DFT results

At the r²SCAN+rVV10 level, a single Cr adatom on bare GaN(10-10) (remark: a lower site may have been missed) shows a nearest-neighbour distance to N at the saddle point for the most facile hop of 1.89 Å, an adatom height at the transition state of the easiest hop, relative to the clean surface's outermost atom of 1.69 Å, a q$_{Bader}$ at the saddle point of the easiest hop of 0.62 e and an abs(m$_{s}$) of the adatom from Hirshfeld partitioning, saddle point of the lowest-barrier hop of 4.26 Bohr magnetons.

According to r²SCAN+rVV10, one Sn adatom on TiN(111) fully covered with NH at the bulk-continuation N sites (remark: an idealized termination) has a nearest N neighbor distance at the minimum-energy binding site of 2.17 Å, a height above the topmost atom of the clean surface at the most stable adsorption site of 0.50 Å, a q$_{Bader}$ at the most stable adsorption site of 1.15 e and an unsigned Hirshfeld spin moment of the adatom in its ground-state adsorption site of 0.00 Bohr magnetons.